Simulation summary

compound; space group; method; result
Nd2ZnMnO6; C2/m; r²SCAN+U; "electron mass (at 5° from [10−1]) 1.1 m_e; electron mass (at 25° from the normal to the ab plane) 1.3 m_e; electron mass (along b) 1.4 m_e"
SrLa7Cu3ZnO16; P1; r2SCAN; "electron mass (at 9° from a) 0.71 m_e; electron mass (at 9° from [01−1]) 0.78 m_e"